Compound & Space group & Case & Functional & Result & experiment \\
\hline
SrPdTe & F$\bar{4}$3m, No. 216 & same cell size and shape as CaPdTe & DFT-r2SCAN & lowest optical phonon frequency at Γ (imaginary shown as negative) 106.6 cm^-1 & - \\
theta-Al2O3 & C2/m & -1% uniaxial strain along [010] & DFT-PBEsol & lowest optical phonon frequency at Γ (imaginary shown as negative) 183.0 cm^-1; average high-frequency dielectric constant 3.199; orientationally averaged refractive index in the long-wavelength limit 1.788 & unstrained Al2O3 (amorphous): electronic permittivity = 3.2; unstrained Al2O3 (phase not stated): refractive index = 1.77 (artificial alumina, 99.98% pure) \\
NiAuCu$_2$ & R3m, No. 160 & - & DFT-PBEsol & lowest optical phonon frequency at Γ (imaginary shown as negative) 64.30 cm^-1 & - \\
PtNi4 & I4/m & - & DFT-r2SCAN & lowest optical phonon frequency at Γ (imaginary shown as negative) 150.4 cm^-1 & - \\
SrSF & C2/m, No. 12 & - & DFT-r2SCAN & lowest optical phonon frequency at Γ (imaginary shown as negative) 96.60 cm^-1 & - \\
Sc2HgSeTe3 & P1 & - & DFT-HSE06 & lowest optical phonon frequency at Γ (imaginary shown as negative) 27.55 cm^-1 & - \\
Ca2PdIn & P4/mmm & - & PET-MAD-S 1.6 (machine-learned potential) & lowest optical phonon frequency at Γ (imaginary shown as negative) 73.58 cm^-1 & - \\
Ga$_3$Al$_2$BAs$_6$ & P3m1, No. 156 & -0.8% (0001) biaxial strain & DFT-r2SCAN & lowest optical phonon frequency at Γ (imaginary shown as negative) 43.32 cm^-1 & - \\